Calculated properties

| Formula | Symmetry | Method | Result |
|---|---|---|---|
| In3AlN4 | Cm, #8 | r2SCAN | In 5s orbital occupancy per atom 0.8; occupied In 5s band center relative to the valence band maximum -5.74 eV; In 5p orbital occupancy per atom 1.0; occupied In 5p band center relative to the valence band maximum -3.02 eV; Al 3p orbital occupancy per atom 0.8; occupied Al 3p band center relative to the valence band maximum -3.26 eV |
| YCl3·6H2O | P2/c, #13 | r2SCAN+rVV10 | effective mass of electrons 0.50 mₑ |
| Rb2PaBr2Cl4 | I4/mmm | r2SCAN+rVV10 shifted to the HSE06 gap | RI at 589 nm (polarization ⊥ c) 1.71; index of refraction for c-polarized light (589 nm) 1.73 |
| YNi2Ga5 | Immm, #71 | r2SCAN | incompressibility 108 GPa |
| Mg2NiAg | P4/mmm, #123 | r2SCAN | Fermi-level density of states 0.34 per eV per atom |
| Sc6CuIn2 | P-62m, #189 | r2SCAN | mean Bader effective charge Q_B of Sc 1.25 e; mean Bader effective charge Q_B of Cu -2.90 e; mean Bader effective charge Q_B of In -2.31 e |
| Ca4Ni5P5 | Cmcm | r2SCAN | Ni–P nearest-neighbor distance 2.17 Å; Ca–P nearest-neighbor distance 2.96 Å |
| Ni3AgO | Pm-3m, #221 | r2SCAN | fractional change in magnetic moment per fractional change in volume 4.60; K 155 GPa |